r²SCAN predicts that F on O's site in amorphous InGaZnO4 of low density (5.24 g/cm³) (charge +1, as a fluoride ion, with F bonded to Ga at 1.90 Å, In at 2.30 Å, Zn at 2.35 Å) (remark: a learned potential made the glass) has a highest harmonic wavenumber of the defect with the host atoms frozen of 419 cm-1 and a Bader charge on that F atom of -0.79 e.

r²SCAN gives oxygen interstitial defect in amorphous In-Ga-Zn oxide of metal composition In:Ga:Zn = 10:1:1 (charge -2, as an oxide ion, with O bonded to Ga at 1.97 Å, In at 2.12 Å, In at 2.18 Å, In at 2.28 Å) (remark: a learned potential made the glass) a highest harmonic wavenumber of the defect with the host atoms frozen of 531 cm-1 and a Bader charge on that O atom of -1.31 e.

r²SCAN predicts that Cl on O's site in amorphous In-Ga-Zn oxide (In:Ga:Zn = 1:1:2) (charge -1, as a chloride ion, with two electrons trapped near it, with Cl bonded to Zn at 2.52 Å, In at 2.59 Å, Zn at 2.65 Å, Zn at 2.82 Å) (remark: a learned potential made the glass; in a larger cell the conduction band may take its electrons) has a highest harmonic wavenumber of the defect with the host atoms frozen of 257 cm-1 and a Bader charge on that Cl atom of -0.68 e.

r²SCAN predicts that one H2O molecule incorporated in a-Ga2O3 (intact or as two OH groups) (charge 0, as two hydroxyls, with O bonded to Ga at 1.88 Å, Ga at 1.95 Å, and O bonded to Ga at 1.99 Å, Ga at 2.03 Å) (remark: a learned potential made the glass) has a highest harmonic wavenumber of the defect with the host atoms frozen of 3780 cm-1 and an average net Bader charge on that O of -1.29 e.

r²SCAN gives fluorine interstitial defect in amorphous In-Ga-Zn oxide of metal composition In:Ga:Zn = 3:1:1 (charge -1, as a fluoride ion, with F bonded to In at 2.24 Å, In at 2.43 Å, In at 2.49 Å) (remark: a learned potential made the glass) a highest harmonic wavenumber of the defect with the host atoms frozen of 270 cm-1 and a Bader charge on that F atom of -0.82 e.

r²SCAN predicts that fluorine substituting for oxygen in amorphous indium gallium zinc oxide (In:Ga:Zn = 1:3:6) (charge -1, as a fluoride ion, with two electrons trapped near it, with F bonded to Ga at 1.92 Å, Zn at 2.18 Å, Zn at 2.33 Å, Zn at 2.34 Å) (remark: a learned potential made the glass; in a larger cell the conduction band may take its electrons) has a highest harmonic wavenumber of the defect with the host atoms frozen of 372 cm-1 and a Bader charge on that F atom of -0.81 e.

r²SCAN predicts that a-In-Zn-O (In:Zn = 5:1) containing an F_i defect (charge -1, as a fluoride ion, with F bonded to In at 2.18 Å, In at 2.21 Å, In at 2.23 Å) (remark: a learned potential made the glass) has a highest harmonic wavenumber of the defect with the host atoms frozen of 401 cm-1 and a Bader charge on that F atom of -0.80 e.

r²SCAN gives N-doped amorphous In-Ga-O (one N_O, In:Ga = 1:5) (charge -1, as a nitride ion, with N bonded to Ga at 1.78 Å, Ga at 1.86 Å, In at 2.07 Å) (remark: a learned potential made the glass) a highest harmonic wavenumber of the defect with the host atoms frozen of 889 cm-1 and a Bader charge on that N atom of -1.59 e.